DFT results

HSE predicts that a germanium vacancy complexed with a substitutional carbon impurity in diamond-cubic Ge (#227) (in its lowest form at each charge) (remark: the spin is unsure) has an ε(-1/-2) − E_VBM at ΔV/V = -1.5% (hydrostatic) of 0.456 eV, an ε(-1/-2) − E_VBM at ΔV/V = +1.5% (hydrostatic) of 0.468 eV, a defect level (-1/-2) above Ev with -2% biaxial strain in the (001) plane, in the energetically preferred orientation of 0.246 eV, a defect level (-1/-2) above Ev with +2% biaxial strain in the (001) plane, in the energetically preferred orientation of 0.236 eV, an ε(-1/-2) − E_VBM for the lowest-energy orientation under [110] uniaxial stress at -1% strain of 0.349 eV and an ε(-1/-2) − E_VBM for the lowest-energy orientation under [110] uniaxial stress at +1% strain of 0.422 eV.
r²SCAN predicts that Nb_Ta in a-Ta50Si20N30 (mean over sites) (remark: not checked against measurements; a learned potential made the glass; sites were chosen for an easy hop of the host's atom) has an Eb(solute–V_Ta), neighbouring pair, positive for attraction of 0.01 eV, an Em into a neighbouring V_Ta of 1.63 eV and a Q − Q_self for the vacancy hop, with Ta as the self-diffusing atom (barrier difference less binding) of -0.15 eV.
r²SCAN+rVV10//rev-vdW-DF2 gives the dissociation step O2(a) → 2 O(a) over Rh(211) with an adlayer of 2.8 CH2CHCH2 per nm² (1.07 nm² cell) (remark: not checked against measurements; the layer rearranges into a higher form than its reference, and a lower one may exist; the slab's lower magnetic state isn't used) an energy of reaction with all species adsorbed separately of -2.22 eV.
r²SCAN+rVV10 predicts that the band of the C-H stretch of CH3 bonded to N (the 4th highest in wavenumber of 5 such; 2 modes per cell) at the reacting site after the step Hf(NMe2)4 → Hf(NMe2)3* + NMe2* on uncovered (0001) face of ruthenium (1.0 nm² cell) (remark: not checked against measurements; the product may have lower forms) has an IR intensity per cell from the dynamic dipole normal to the surface of 0.2 km/mol.
DD-PBE0 on HSE06 geometries predicts that P on C's site next to vanadium (V, which isn't a vacancy) on Si's site in 4H-SiC (P63mc) (4H polytype, charge +1, spin 1/2, on the quasi-cubic site of C and the quasi-cubic site of Si, about Cs symmetry, nucleus: Si with 4 C at 1.86 to 1.93 Å, 2.69 Å from the atom with the most spin, mean of 2 alike) (remark: the isotropic part lacks core polarization) has a ²⁹Si isotropic hyperfine coupling constant of -29.7 MHz and a ²⁹Si anisotropic hyperfine parameter b (with A∥ = a + 2b) of -1.21 MHz.
r²SCAN predicts that a Ga atom (bonded to 5 O; to 4 O without the defect; 3.41 Å from the defect) at an O vacancy (charge +2; the missing O was bonded to 3 Ga; nearest metals Ga at 1.8 Å, Ga at 2.1 Å, Ga at 2.4 Å, Ga at 2.8 Å and Ga at 3.3 Å) in amorphous Ga2O3 (remark: such values missed their lab check; a learned potential made the glass; the structure isn't a minimum in HSE06; includes a lasting rearrangement of the glass) has a C_Q(⁷¹Ga) of -18.2 MHz and an EFG asymmetry parameter η of 0.56.
PBEsol ΔSCF on r²SCAN+rVV10 geometries predicts that a C atom (in C7H13N2Ti; bonded to H, 2 C and Ti; one of 5 alike) of the adsorbed product of the step N-Ti(C5H5)(NMe2)2* + NH3 → N-Ti(C5H5)(NH2)(NMe2)* + HNMe2 (earlier: TiCp(NMe2)3 binds at N-H and loses NMe2 as HNMe2) on NH/TiN(111) (1 ML, bulk-continuation N sites) (coverage 1.08 per nm²) (remark: its lab check passed, but had no case like this; an idealized termination; the product may have lower forms; the hole is probably overscreened in this small cell; a charge-transfer final state, so the main line may lie higher) has a C 1s binding energy (referenced to the Fermi level, calibrated to one measured line) of 285.48 eV.
HSE06 on r²SCAN geometries gives an O atom (bonded to 1 In and 2 Ga; 3.43 Å from the defect) at an O vacancy holding one H (charge -1; as H on metal; the missing O was bonded to 1 In, 1 Ga and 2 Zn; nearest metals Zn at 1.9 Å, Zn at 2.0 Å, Ga at 2.2 Å, In at 2.2 Å and Ga at 3.4 Å) in amorphous In-Ga-Zn oxide (In:Ga:Zn = 1:4:1) (remark: such values missed their lab check; a learned potential made the glass; metals trap two of the electrons, and in HSE06 such forms are almost never as stable as charge +1; includes a lasting rearrangement of the glass) a C_Q(¹⁷O) of 5.36 MHz.
DD-PBE0 gives interstitial chlorine in amorphous indium gallium zinc oxide (In:Ga:Zn = 4:1:1) (at a site where it rests at charge -1 as a chloride ion, with Cl bonded to Zn at 2.33 Å, Zn at 2.52 Å, In at 2.64 Å, Fermi level at the conduction band minimum, against ½Cl2) (remark: a learned potential made the glass; not checked against measurements; one site in one model; includes a lasting rearrangement of the glass) a defect formation energy E^f[X^q] for q = -1 of -1.36 eV.
rev-vdW-DF2 predicts that the reaction SiBr2Cl* → SiBr2* + Cl* on Si-terminated HfSi(210) (axes b < c < a) (remark: this method missed its lab check) has an activation energy from the adsorbed reactant of 0.16 eV.
PBE0-D3(BJ)/SMD//B3LYP-D4 predicts that the aqueous cleavage of the Si-Si bond of SiH2(OH)-SiH3 (a cluster model of silicon) by HF with H3O⁺ (3 further explicit waters, etchant at 1 mol/L, its parts already together, an alternative to the lowest path found, associative path) (remark: this method missed its lab check) has a Gibbs free energy barrier at 25 °C (largest rise from the reactants or any preceding minimum) of 105.9 kJ mol⁻¹.
ωB97M-V/SMD//B3LYP-D4 gives Si-Si back-bond oxidation of edge SiH(OH)-Si on an H-saturated Si10 cluster mimicking a (100) silicon face, by H2O2 and NH3 in water (3 further explicit waters, etchant at 1 mol/L, its parts already together, multistep oxidation) (remark: this method missed its lab check) an electronic energy change on forming the reactant complex from the isolated reactants of -54.4 kJ mol⁻¹, an electronic energy of TS1 (Si–O bond formation) relative to the isolated reactants of -26.5 kJ mol⁻¹, a relative electronic energy of the adduct intermediate (separated reactants set to zero) of -46.0 kJ mol⁻¹, a ΔE_TS2 vs. isolated reactants, Si-O formation + Si-Si scission + O-O scission + H transfer of -28.1 kJ mol⁻¹ and a ΔE_elec of the product complex vs. separated reactants of -554.1 kJ mol⁻¹.
ωB97M-V/C-PCM//B3LYP-D4 predicts that HF2⁻-mediated Si–N bond breaking in the SiF3-NHSiH3 cluster model of silicon nitride in water (2 further explicit waters, etchant at 1 mol/L, an alternative to the lowest path found, associative path) (remark: this method missed its lab check; ωB97M-V's Si-N barriers are far below those from measured etch rates) has a Gibbs free energy barrier at 25 °C (largest rise from the reactants or any preceding minimum) of 28.5 kJ mol⁻¹.
TASK gives interstitial O near the interface of orthorhombic HfO2(100) on amorphous SiO2 (1.2 Å into the amorphous SiO2 from interface 1, bonded to 2 O at charge +2, bonded to 1 Hf + 1 Si at charge -2) (remark: one site in one model; includes a wider rearrangement of the stack; the defect moves or rebonds away from this site; its depth differs with its charge; the same calculation in HSE06 missed its lab check) a trap energy above the o-HfO2 valence band maximum, +1/0 transition of 1.58 eV.
r²SCAN+rVV10 gives the reaction PH3(g) → PH2* + H* (dissociative adsorption; PH2 goes to the Al rest atom and H to the Al adatom) at an adatom and the nearest rest atom (bare Al and bare Al) on clean AlN(0001)-(2×2) surface with Al adatoms (1.00 nm² cell) a μz(TS) − μz(initial surface) per cell with z pointing out of the surface of 0.11 e Å, a Hirshfeld charge on the reacting P atom in the transition state of 0.03 e and a Hirshfeld charge on the reacting H atom in the transition state of -0.05 e.
LC-ωPBE-D3(BJ)/SMD//B3LYP-D4 predicts that Si–Si scission by aqueous NH4⁺/HF2⁻ in SiH2F-SiH3 (Si cluster model) (3 further explicit waters, etchant at 1 mol/L, its parts already together, associative path) (remark: this method missed its lab check) has a free energy of the product complex with respect to the isolated reactants at 25 °C of -107.0 kJ mol⁻¹.